formula & symmetry & case & functional & remark & surface energy γ [J m-2] \\
\hline
Hf2 N2 Zr1(11$\bar{2}$0) & R3m, No. 160 & 6.4 Å thick film & r2SCAN meta-GGA & - & 2.39 \\
Al6 Co1 Cu2 Rh1(11$\bar{2}$0) & P3m1, No. 156 & 6.1 Å thick film & HSE03 & doubtful: it includes the strain energy of another functional's geometry & 1.58 \\
Br1 Ca1 I2 K1(010) & P2$_{1}$/m, No. 11 & 4.6 Å thick film & r2SCAN meta-GGA & - & 0.15 \\
Ce1 Pd1 Sb1(11$\bar{2}$0) & P6$_{3}$/mmc, No. 194 & 4.6 Å thick film & r²SCAN+SOC & doubtful: it includes the strain energy of another functional's geometry & 1.02 \\
Al1 Au1 Ta2(110) & P4/mmm, No. 123 & 4.0 Å thick film & HSE06 hybrid DFT & doubtful: it includes the strain energy of another functional's geometry & 2.04 \\
MAX-phase Ti$_{2}$GaC(11$\bar{2}$0) & - & 6.1 Å thick film & r2SCAN meta-GGA & - & 2.45 \\
Ge1 Si1 Ti4(101) & P4/mcc, No. 124 & 3.9 Å thick film & r2SCAN meta-GGA & - & 2.07 \\
Co1 Ni3(110) & P4/mmm, No. 123 & 5.2 Å thick film & optPBE-vdW & doubtful: it includes the strain energy of another functional's geometry & 2.41 \\
Al1 Au2 La1 Zn1(100) & I$\bar{4}$m2, No. 119 & 4.2 Å thick film & PET-OMAD-S (machine-learned potential) & - & 1.10 \\
Co1 Cu4 Pt5(101) & P4/mmm, No. 123 & 10.8 Å thick film & EAM (force field) & doubtful: the cells may differ in a second way, such as a distortion that only some of them made, so their differences needn't come from the stated change & 2.59 \\
Al4 Sc1 Y3(110) & P4/mmm, No. 123 & 9.9 Å thick film & PET-OMat-S (machine-learned potential) & - & 1.08 \\
Ti5Ru4Zn & P4/mmm & (110) surface, 8.6 Å film & PET-OMat-S (machine-learned potential) & - & 2.22 \\